Simulation summary

We ran DFT (PBEsol) on monoclinic Y2Au2Hg3 (C2/m) and found that its density of states within about 0.4 eV of the Fermi energy is 0.534 states/eV per atom. We ran HSE06 hybrid DFT on the monoclinic Li5CuO4(100) surface (C2/m) (slab thickness = 8.9 Å) and found that its surface energy γ is 1.5 J/m^2. When orthorhombic InSn5 (Cmmm) is calculated with BEEF-vdW, the volume is 29 A^3/atom. When the (100) surface of Mg3ZnGa4 (Immm) (6.0 Å film) is calculated with HSE06 hybrid DFT (remark: doubtful: it includes the strain energy of another functional's geometry), the surface energy γ is 0.6 J/m^2. We ran r²SCAN+SOC on Nb3C2 (R-3c) and found that its density of states within about 0.4 eV of the Fermi energy is 0.420 states/eV per atom. We ran r2SCAN meta-GGA on an Al_Zn center (site 1 of 3) in rhombohedral ordered Mg1.5Zn1.5La (R3m) (1/12 substitution) and found that its a is 5.073 Å, its lattice constant c is 24.84 Å, its mean distance between the dopant and its 8 nearest neighbours is 3.069 Å and its atomic volume change ΔΩ/Ω_0 is 0.309 %. We ran HSE06 hybrid DFT on the cubic Ti3Zn2N(001) surface (P4_132) (slab thickness = 6.8 Å) and found that its density of states within about 0.2 eV of the Fermi energy is 0.567 states/eV per atom. We ran DFT (PBEsol) on a H_i× center in rhombohedral Y6RuO12 (R-3) (supercell size: 38 atoms) and found that its density of states within about 0.4 eV of the Fermi energy is 0.203 states/eV per atom, its degree of spin polarisation around E_F is 92.24 %, its net μ_spin per cell is 5 Bohr magnetons and its maximum spin magnetic moment on a single atom is 1.387 Bohr magnetons. When a Nb_Si center in β-Si3N4 (1/18 substitution) is calculated with DSH (remark: doubtful), the theoretical maximum gap around the Fermi energy is 3.305 eV. Experiment gives undoped Si3N4 (amorphous) a band gap of 5.0 eV (stoichiometric). We ran r2SCAN meta-GGA on tetragonal MnCo4 (I4/m) and found that its volume is 11 A^3/atom. We ran r²SCAN+rVV10 on a Pt_Co center in rhombohedral Co2CuAl2 (R-3m) (1/14 substitution) and found that its substitution energy E_sub is -1.2 eV. We ran r²SCAN+rVV10 on a Ti_Sn center in monoclinic Cu2SnTe3 (Cm) (1/5 substitution) and found that its density of states within about 0.4 eV of the Fermi energy is 0.269 states/eV per atom, its degree of spin polarisation around E_F is 11.60 %, its net μ_spin per cell is 0.785 Bohr magnetons and its maximum spin magnetic moment on a single atom is 0.689 Bohr magnetons. We ran HSE06 hybrid DFT on the rhombohedral Fe3Ga2(10-11) surface (R-3m) (slab thickness = 13.5 Å) and found that its theoretical electronic band gap is 0.0 eV. We ran r2SCAN meta-GGA on a Mn_i× center in rhombohedral Mn3WO6 (R-3) (supercell size: 40 atoms) (remark: not the ground state) and found that its net μ_spin per cell is 63 Bohr magnetons and its maximum spin magnetic moment on a single atom is 4.294 Bohr magnetons. We ran HSE06 hybrid DFT on W2IrRh (P4/mmm) (remark: doubtful: it includes the strain energy of another functional's geometry) and found that its ΔH_f is -0.3 eV atom⁻¹. When orthorhombic VCu3O6 (Cmc2_1) is calculated with DFT-LDA (remark: doubtful: it includes the strain energy of another functional's geometry), the ΔH_f is -1.3 eV atom⁻¹.